Calculated properties

Crystal, Symmetry, System, Theory, Remark, Result
"Tb-substituted Pbca ZrO₂ (antipolar orthorhombic), Tb/(all cations) = 18.8%, compensating O vacancy site fraction = 4.69%", -, "fully relaxed, single Zr₂₆Tb₆O₆₁ SQS", DFT-r2SCAN, not checked against measurements; the antipolar phase is strongly distorted; a more distorted form of the stress-free antipolar phase is lower; 4f levels left out, theoretical bandgap (counting any defect levels) 3.9 eV
rhombohedral LAO, -, "complex formed by a strontium dopant on a lanthanum site and a fluorine dopant on an oxygen site (Sr_La–F_O), minimum-energy configuration at every charge state", DFT-HSE06, "rough, as the host's stress is far from linear; depends on the cell's size; not checked against measurements", "V_rel (q = +1, EF = VBM) 1.4 Å3; relaxation volume at charge +1, Fermi level at the bottom of the conduction band -0.1 Å3"
the gas-phase reaction Si(CH3)3(NHSi(CH3)3) + Si(NH2)(OSiH3)3 → Si(CH3)3(NH2) + Si(CH3)3(NHSi(OSiH3)3), -, second reactant: a molecular model of an amino group on oxide; surface modeled: silicon oxynitride, ωB97M-V//ωB97X-D3(BJ), not checked against measurements, "enthalpy of activation at 298 K (singlet pathway, from separated reactants) 89.4 kJ/mol"
Ni(iPr-amd)2 adsorbed on Al/Ni-terminated NiAl(110) precovered with 12.2 Al per nm², -, "1.64 nm² cell, iPr-amd: N,N'-diisopropylacetamidinate", optB88-vdW//rev-vdW-DF2, the same calculation in rev-vdW-DF2 missed its lab check on clean surfaces; the surface itself rearranges, binding energy to the surface (negative if bound) -3.86 eV
"amorphous multicomponent oxide with In, Ga and Zn cations in a mole ratio of 2:3:1", -, "O atom (bonded to 2 In and 2 Ga at 1.86 to 2.47 Å), undefected host, quenched structure no. 8", LAK on r²SCAN geometries, such values missed their lab check; a learned potential made the glass, ¹⁷O quadrupole coupling C_Q (eQV_zz/h) -2.94 MHz
Ge(100)-(2×1):Br with one Br per dimer atom, -, "etch step (*Ge)GeBr3 + HCl(g) → *GeH + GeBr3Cl(g) (HCl breaking the last Ge-Ge back bond; once the site has reacted with 2 Br2), computational cell spanning 1.28 nm² in the surface plane", r²SCAN+rVV10, "includes the strain of a crowded layer; its k-points omit Γ, so the gap may be too wide", HOMO level of the slab before the etch step (E_vac = 0) -6.27 eV; LUMO level of the slab before the etch step (E_vac = 0) -5.18 eV
amorphous Ga₂O₃, -, "O atom (bonded to 3 Ga; 2.57 Å from the defect) at an O vacancy (charge +2; the missing O was bonded to 3 Ga; nearest metals Ga at 2.3 Å, Ga at 2.3 Å, Ga at 2.5 Å, Ga at 3.1 Å and Ga at 3.1 Å)", LAK on r²SCAN geometries, such values missed their lab check; a learned potential made the glass, ¹⁷O quadrupole coupling C_Q (eQV_zz/h) 5.87 MHz
cubic SrTiO3, Pm-3m, interstitial Ag, r²SCAN with HSE06 band edges, a lower state may be missing; less sure for a partly filled d or f shell; the host's gap is unsure, trap level Et − Ev (3+/2+) 1.34 eV; trap depth Ec − Et (3+/2+) 1.99 eV; trap level Et − Ev (2+/+) 1.70 eV; trap depth Ec − Et (2+/+) 1.63 eV
diffusive transport of bismuth in the bulk of copper, -, -, DFT-r2SCAN, this method missed its lab check, energy of substitutional Bi relative to the lowest-energy Bi configuration there 0.00 eV; substitutional bismuth–copper vacancy pair energy relative to the most stable bismuth state there 0.55 eV
Al(CH₃)₂Cl* → Al(CH₃)Cl* + CH₃* on F-precovered (11.9 nm⁻²) Al/Rh-terminated RhAl(110), -, 1.01 nm² of surface per periodic cell, harmonic transition-state theory on r²SCAN+rVV10//rev-vdW-DF2, "the same calculation in rev-vdW-DF2 missed its lab check on clean surfaces' barriers; the layer has a lower arrangement that the search missed; the saddle has no imaginary mode on a rigid slab; the surface itself rearranges; the layer rearranges into a higher form than its reference, and a lower one may exist; may include a further rebuilding of the surface; any barrier to entering the layer is left out; may be too fast, as any rise to the separated fragments isn't counted", "common logarithm of the reaction probability per surface collision from the gas phase at 300 °C, layer blocking not included 0.0"
"arsenic dangling bond with two Ga neighbours and one Al neighbour plus an added H atom, near an Al₂O₃/GaAs(001) (As-terminated) interface", -, "bottom As-terminated (001) GaAs/Al₂O₃ interface #2, site 1.0 Å into GaAs", DFT-HSE06, one site in one model, "integrated spin density in charge state +1 1 μB; max. Hirshfeld spin per atom (As, q = +1) 0.27 μB"
silicon carbodiimide nitride, Aea2, rhodium dopant on a silicon site (Rh_Si), G0W0@r²SCAN + r²SCAN relaxation energies, less sure for a partly filled d or f shell; a charge may not be stable; the carriers may be the host's own; the host's gap may be too narrow; a doubtful quasiparticle; not converged with the cell's size; not checked against measurements, trap level Et − Ev (2+/+) 0.25 eV